Cd-doped wurtzite ZnS with Cd on 16.7% of cation sites, no applied stress, one SQS realization with cell contents Zn40Cd8S48, uniformly poled (one domain)
functional: HSE06
remark: not checked against measurements
d33: 2.6 pm/V
d31: -1.5 pm/V
d15: -4.2 pm/V
substrate-clamped piezoelectric response d33,f along c: 1.56 pm/V

polar orthorhombic ZrO2 (space group Pca2_1) with 3.12% of the cations replaced by Ge and 3.12% by Sn, zero stress, single Zr30GeSnO64 SQS, single domain, axis 1 ∥ long axis, axis 3 ∥ P (fluorite reference)
functional: r2SCAN
remark: not checked against measurements
d33: -2.4 pm/V
d31: -7.8 pm/V
d32: -2.9 pm/V
d15: -6.7 pm/V
d24: 10.7 pm/V
substrate-clamped piezoelectric response d33,f along c: -4.94 pm/V

Hf0.5Zr0.5O2:Eu (Pca2₁, 12.5% cation-site substitution, 3.12% of O sites vacant for charge balance), zero stress, single Hf14Zr14Eu4O62 SQS, single domain, axis 1 ∥ long axis, axis 3 ∥ P (fluorite reference)
functional: LDA
remark: not checked against measurements
d33: -2.3 pm/V
d31: 2.9 pm/V
d32: -3.3 pm/V
d15: 4.3 pm/V
d24: 13.1 pm/V
substrate-clamped piezoelectric response d33,f along c: -2.49 pm/V

polar orthorhombic ZrO2 (Pca2₁) with C on 3.12% of anion sites, charge-compensated by vacancies on 3.12% of O sites, zero external stress, Zr32C2O60 periodic cell, one domain, index 1 for the long axis and 3 for the polar axis, pointing along P relative to fluorite
functional: HSE06
remark: not checked against measurements
d33: -0.3 pm/V
d31: -2.0 pm/V
d32: -2.2 pm/V
d15: -1.4 pm/V
d24: 10.9 pm/V
substrate-clamped piezoelectric response d33,f along c: -1.52 pm/V

polar orthorhombic HfO2 (space group Pca2_1) with 6.25% of the cations replaced by Ba and 6.25% by W, zero stress, single Hf28Ba2W2O64 SQS, single domain, axis 1 ∥ long axis, axis 3 ∥ P (fluorite reference)
functional: r²SCAN+rVV10
remark: not checked against measurements; uncertain, as one strain is very soft
d33: -3.3 pm/V
d31: -7.8 pm/V
d32: -0.5 pm/V
d15: -3.8 pm/V
d24: 7.8 pm/V

Cr-doped wurtzite GaN with Cr on 4.17% of cation sites, no applied stress, one SQS realization with cell contents Ga46Cr2N48, uniformly poled (one domain)
functional: HSE06
remark: the same calculation in r2SCAN+rVV10 missed its lab check; uncertain, as one strain is very soft
d33: 3.0 pm/V
d31: -1.4 pm/V
d15: -2.1 pm/V

Ca and Nb co-doped wurtzite GaN (25% and 12.5% of cation sites, respectively), no applied stress, one SQS realization with cell contents Ga30Ca12Nb6N48, uniformly poled (one domain)
functional: HSE06
remark: the same calculation in r2SCAN+rVV10 missed its lab check; functionals disagree widely
d33: 2.0 pm/V
substrate-clamped piezoelectric response d33,f along c: -0.83 pm/V

Hf0.5Zr0.5O2:Tm (Pca2₁, 6.25% cation-site substitution, 1.56% of O sites vacant for charge balance), zero stress, single Hf15Zr15Tm2O63 SQS, single domain, axis 1 ∥ long axis, axis 3 ∥ P (fluorite reference)
functional: HSE06
remark: not checked against measurements
d33: -1.4 pm/V
d31: -3.2 pm/V
d32: -2.1 pm/V
d15: -3.3 pm/V
d24: 6.5 pm/V
substrate-clamped piezoelectric response d33,f along c: -2.97 pm/V

polar orthorhombic (Pca21) ZrO2 with Eu on 6.25% of the cation sites and compensating vacancies on 1.56% of the O sites, stress-free, one quasi-random Zr30Eu2O63 cell, single domain, axis 1 the long one and 3 along the polarization as counted from fluorite
functional: HSE06
remark: not checked against measurements
d33: -0.7 pm/V
d31: -1.7 pm/V
d32: -3.0 pm/V
d15: -1.3 pm/V
d24: 10.2 pm/V
substrate-clamped piezoelectric response d33,f along c: -2.12 pm/V

polar orthorhombic Hf0.5Zr0.5O2 (space group Pca2_1) with 6.25% of the cations replaced by Mg and 12.5% by Nb, zero stress, single Hf13Zr13Nb4Mg2O64 SQS, single domain, axis 1 ∥ long axis, axis 3 ∥ P (fluorite reference)
functional: HSE06
remark: not checked against measurements
d33: -1.8 pm/V
d31: -9.0 pm/V
d32: -1.8 pm/V
d15: -6.0 pm/V
d24: 7.1 pm/V
substrate-clamped piezoelectric response d33,f along c: -4.04 pm/V

Hf0.25Zr0.75O2:Gd (Pca2₁, 6.25% cation-site substitution, 1.56% of O sites vacant for charge balance), zero stress, single Zr23Hf7Gd2O63 SQS, single domain, axis 1 ∥ long axis, axis 3 ∥ P (fluorite reference)
functional: LDA
remark: not checked against measurements
d33: -3.6 pm/V
d31: 0.1 pm/V
d32: -3.1 pm/V
d15: -1.3 pm/V
d24: 8.8 pm/V
substrate-clamped piezoelectric response d33,f along c: -4.61 pm/V

polar orthorhombic HfO2 (space group Pca2_1) with 3.12% of the cations replaced by Mg and 3.12% by Mo, zero stress, single Hf30MgMoO64 SQS, single domain, axis 1 ∥ long axis, axis 3 ∥ P (fluorite reference)
functional: LDA
remark: not checked against measurements
d33: -2.4 pm/V
d31: -2.4 pm/V
d32: -1.7 pm/V
d15: -2.1 pm/V
d24: 8.0 pm/V
substrate-clamped piezoelectric response d33,f along c: -3.78 pm/V